| compound | symmetry | method | volume-normalized absorption cross section of a small nanosphere in water (400–700 nm) [μm²/μm³] | volume-normalized absorption cross section of a small nanosphere in water (700–1350 nm) [μm²/μm³] |
|---|---|---|---|---|
| VMnFeGe | F-43m | r²SCAN | 5.8 | 0.94 |
| CaLaGe<sub>2</sub> | Amm2 | r²SCAN | 11 | 7.2 |
| HfZr2Pt2 | P4/mbm | r²SCAN | 17 | 4.0 |
| La<sub>2</sub>Au<sub>2</sub>SnGe | P3m1 | r²SCAN | 17 | 2.6 |
| W<sub>3</sub>RuIr<sub>2</sub> | P4/mmm | r²SCAN | 8.8 | 4.4 |
| PtAgAu<sub>2</sub> | P4/mmm | r²SCAN | 19 | 5.3 |
| CaLaAu<sub>10</sub> | Pmmm | r²SCAN | 27 | 5.3 |
| MnGa<sub>4</sub> | Im-3m | r²SCAN | 7.1 | 4.2 |
| La<sub>4</sub>BiTeS<sub>2</sub> | Imma | r²SCAN+rVV10 | 14 | 16 |
| ZrFe<sub>5</sub>B<sub>2</sub> | Immm | r²SCAN | 14 | 4.2 |
| Ba<sub>3</sub>Pd<sub>4</sub>P<sub>4</sub> | C2/m | r²SCAN | 20 | 10 |
| Ca<sub>3</sub>Al<sub>5</sub> | Cmcm | r²SCAN | 13 | 4.5 |
| Sr<sub>4</sub>Rh | Cmce | r²SCAN+rVV10 | 44 | 9.0 |
| CaAu<sub>2</sub>InAl | P4/nmm | r²SCAN | 26 | 4.1 |
| Yb<sub>2</sub>Co<sub>12</sub>P<sub>7</sub> | P-6 | r²SCAN | 15 | 4.5 |
| Nb<sub>7</sub>Pt | R-3m | r²SCAN | 12 | 3.0 |
| SrMg<sub>2</sub>Pt | Cmcm | r²SCAN | 31 | 5.8 |
| KRh<sub>2</sub>P<sub>2</sub> | I4/mmm | r²SCAN | 13 | 9.0 |
| ScMg<sub>3</sub>Pt<sub>12</sub> | P4/mmm | r²SCAN | 11 | 4.6 |
| Mg12Zn6Ga | R-3 | r²SCAN | 5.1 | 1.5 |
| Sc<sub>2</sub>Pd<sub>3</sub>Cu<sub>4</sub> | C2/m | r²SCAN | 13 | 7.4 |
| LaMgPdSn<sub>2</sub> | I-4m2 | r²SCAN | 17 | 6.2 |
| SrMgPt<sub>2</sub>Ga<sub>4</sub> | Amm2 | r²SCAN | 19 | 4.7 |
| AgTa<sub>4</sub>Te<sub>8</sub> | R-3m | r²SCAN+rVV10 | 16 | 7.0 |
| BaPt2Ge | Pmmn | r²SCAN | 21 | 4.2 |
| ZrVSi | P4/nmm | r²SCAN | 14 | 4.4 |
| NiIrCuGa | Pmmm | r²SCAN | 17 | 5.2 |
| TaNi<sub>6</sub>Ga | P-6m2 | r²SCAN | 11 | 3.4 |
| SrMgAu<sub>2</sub>Si<sub>2</sub> | P-3m1 | r²SCAN | 18 | 8.3 |
| LaPtCu<sub>4</sub> | P-6m2 | r²SCAN | 21 | 5.1 |
| Ca2Zn4InGe3 | P-4m2 | r²SCAN | 10 | 6.4 |
| NpBi | Fm-3m | r²SCAN+rVV10 | 11 | 5.0 |